Computed values

## orthorhombic B1 Co1 in Pnma
r²SCAN results
calculated E_gap: 0.00 eV
expt.: band gap 0 eV (a metal, no gap)